Computed values

rev-vdW-DF2//r2SCAN+rVV10 gives the reaction O-H* + InMe3 → O-InMe2* + CH4 (InMe3 = trimethylindium) at a full inhibitor layer of (dimethylamino)trimethylsilane (bound by SiMe3(NMe2) + H* → SiC3H9* + C2H7N; 2.7 per nm²) on a-Al₂O₃ (7.2 OH/nm²) (1.11 nm² of surface per supercell) (remark: not checked against measurements; from a constrained structure, not a true saddle; one patch of a glass that a learned potential made; the slab has a lower form) an E_TS relative to the separated reactants of 0.63 eV, a barrier height measured from the adsorbed state of 1.23 eV and a ΔE‡ shift of the TS level by the inhibitor (inhibited − uninhibited, best site on each) of 1.32 eV. transition-state theory on r2SCAN+rVV10 gives the reaction N-H* + MoOCl4 → N-MoOCl3* + HCl on Si(100)-(2×1):NH₂,H (one pair per dimer, NH₂ confined to one side of the dimer row) (A = 1.18 nm², P = 10 Pa) (remark: this method missed its lab check on sticking probabilities; the path was followed in a higher electronic state) a log10 of the reaction probability per impingement at T = 250 °C of 0.0.